{"compound": "orthorhombic Cd3MgTe4", "space_group": "#38", "method": "DFT-r2SCAN", "Frohlich binding (hole) [meV]": 18, "Frohlich binding (electron) [meV]": 8}
{"compound": "rhombohedral YTlS2", "space_group": "#166", "system": "holes in the valence band", "method": "HSE06 + SOC", "Seebeck coefficient at 900 K (doping 1e+18 per cm³) [μV/K]": 514, "Seebeck coefficient at 900 K (doping 1e+19 per cm³) [μV/K]": 319, "Seebeck coefficient at 900 K (doping 1e+20 per cm³) [μV/K]": 144}
{"compound": "monoclinic Cs2CO3 (dicesium carbonate)", "space_group": "#14", "method": "DFT-r2SCAN", "strongest infrared line [cm-1]": 1390, "strongest infrared line's intensity [km/mol]": 1376, "total infrared intensity [km/mol]": 3166, "highest polar longitudinal frequency [cm-1]": 1464}
{"compound": "chalcopyrite silver gallium disulfide", "system": "holes in the valence band", "method": "HSE06 + SOC", "Seebeck coefficient at 300 K (doping 1e+18 per cm³) [μV/K]": 532, "Seebeck coefficient at 300 K (doping 1e+19 per cm³) [μV/K]": 341, "Seebeck coefficient at 300 K (doping 1e+20 per cm³) [μV/K]": 188, "Seebeck coefficient at 300 K (doping 1e+21 per cm³) [μV/K]": 88}
{"compound": "tetragonal In2Ir2Sr", "space_group": "#139", "method": "DFT-r2SCAN", "plasma energy (a) [eV]": 4.1, "plasma energy (c) [eV]": 5.0}
{"compound": "rhombohedral Mo2BaK2O8", "space_group": "#166", "system": "holes in the valence band", "method": "r2SCAN + SOC", "remark": "The holes are so heavy that they may hop rather than move in bands, which the calculation assumes", "Seebeck coefficient at 300 K (doping 1e+18 per cm³) [μV/K]": 718, "Seebeck coefficient at 300 K (doping 1e+19 per cm³) [μV/K]": 520, "Seebeck coefficient at 300 K (doping 1e+20 per cm³) [μV/K]": 324, "Seebeck coefficient at 300 K (doping 1e+21 per cm³) [μV/K]": 148}
{"compound": "tetragonal AlZnIr2", "space_group": "#123", "method": "DFT-r2SCAN", "phonon energy below which half of the resistivity at 77 K lies [meV]": 13}
{"compound": "orthorhombic Al2TiO5 (dialuminium titanium pentaoxide)", "space_group": "#36", "system": "at a temperature of 300 K", "method": "DFT-r2SCAN", "cubic forces at classical thermal displacements percent of harmonic": 12, "four phonon percent of heat carrying phonons scattering": 15, "tunnelling percent of conductivity": 14}